[HISS] m-hafnium oxide, Co substitutional on Hf, spin state with total moment 4 μB for defect charge -1 and 3 μB for defect charge -2 (remark: the host also self-traps holes; from an extrapolated curve; such barriers missed their lab check, and real ones can be far lower): classical barrier to hole trapping by the defect in charge state -2, from configuration-coordinate curves = 0.51 eV